Calculated properties

crystal	case	method	remark	average bond-vector change from doping in cation layer 7, counting from the positively polarized face [angstrom]
isolated ZnO(0001) slab of 7 cation planes built from the P6_3mc wurtzite phase	2×2 cell, with 2 × (OH⁻ added on the positive face and H⁺ added on the negative face), doped with 2 N for O and 1 O vacancy per 36 Å² cell, dopants in the outermost cation layer at the polarization's positive face	r2SCAN+rVV10	not checked against measurements	0.00